I4/m Ti5Se4(100) on F-43m BeS(110) | r2SCAN+rVV10 with HSE06 band edges (remark: this method failed a lab check: a barrier's change between two metals on one substrate) | n-type Schottky barrier height 0.560 eV | p-type Schottky barrier height 3.52 eV
V(110) on SrHfO3(001) (orthorhombic perovskite structure) | r2SCAN+rVV10 with HSE06 band edges | n-type Schottky barrier height 1.06 eV
Fm-3m Co2MnGe(100) on Pm-3m BaZrO3(100), fit 2 | r2SCAN+rVV10 with HSE06 band edges (remark: this method failed a lab check: a barrier's change between two metals on one substrate) | n-type Schottky barrier height 1.37 eV | p-type Schottky barrier height 3.31 eV
monolayer WSSe (Se side down)/Ta(111) | r2SCAN+rVV10 with HSE06 band edges (remark: this method failed a lab check: a barrier's change between two contacts, against spectra) | n-type Schottky barrier height 0.757 eV | p-type Schottky barrier height 1.17 eV
film of Fe(100) [Im-3m] on SiC2N4(100) [Pn-3m] | r2SCAN+rVV10 with HSE06 band edges (remark: this method failed a lab check: a barrier's change between two metals on one substrate) | n-type Schottky barrier height 2.89 eV | p-type Schottky barrier height 2.67 eV
film of TaSb2(10-1) [C2/m] on SrGd2O4(001) [Pnma] | r2SCAN+rVV10 with HSE06 band edges (remark: this method failed a lab check: a barrier's change between two metals on one substrate; 4f levels left out) | n-type Schottky barrier height 2.53 eV | p-type Schottky barrier height 2.55 eV
film of TiN(100) [Fm-3m] on KBiS2(10-14) [R-3m] | r2SCAN+rVV10 with HSE06 band edges (remark: this method failed a lab check: a barrier's change between two metals on one substrate) | n-type Schottky barrier height -0.0374 eV | p-type Schottky barrier height 1.73 eV
film of HfRu(110) [Pm-3m] on ZnF2(100) [P42/mnm] | r2SCAN+rVV10 with HSE06 band edges (remark: this method failed a lab check: a barrier's change between two metals on one substrate) | n-type Schottky barrier height 1.10 eV | p-type Schottky barrier height 5.05 eV
a-Si0.9Ge0.1O2 on a GaN substrate | r2SCAN with hybrid band edges (remark: a learned potential made the glass; this method failed a lab check: barrier for electrons) | electron tunneling barrier 3.05 eV
Cmcm HfGe2(010) on Fm-3m HgF2(110) | r2SCAN+rVV10 with HSE06 band edges (remark: this method failed a lab check: a barrier's change between two metals on one substrate) | n-type Schottky barrier height -0.293 eV | p-type Schottky barrier height 2.78 eV
Ni(001) on LiNbO3(11−20) (lithium niobate structure) | r2SCAN+rVV10 with HSE06 band edges | n-type Schottky barrier height 1.27 eV
monolayer PtTe2/Ti3C2Cl2 | r2SCAN+rVV10 with HSE06 band edges (remark: this method failed a lab check: a barrier's change between two contacts, against spectra) | n-type Schottky barrier height 0.706 eV | p-type Schottky barrier height -0.0552 eV
a-Ca2Ta2O7 on a 4H-SiC substrate | r2SCAN with hybrid band edges (remark: a learned potential made the glass; this method failed a lab check: barrier for electrons) | electron tunneling barrier 0.264 eV
Rh(001) on LiF(110) (rock salt structure) | r2SCAN+rVV10 with HSE06 band edges | n-type Schottky barrier height 6.18 eV
film of In(101) [I4/mmm] on ZnSe(110) [F-43m] | r2SCAN+rVV10 with HSE06 band edges (remark: this method failed a lab check: a barrier's change between two metals on one substrate) | n-type Schottky barrier height 0.987 eV | p-type Schottky barrier height 1.35 eV; vs experimental value: In on ZnSe: Schottky barrier for electrons 0.91 eV (300 K)
film of Ag3Sn(100) [Pmmn] on AlN(0001)B [P63mc], lattice match 3 | r2SCAN+rVV10 with HSE06 band edges (remark: this method failed a lab check: a barrier's change between two metals on one substrate) | n-type Schottky barrier height 2.79 eV | p-type Schottky barrier height 2.86 eV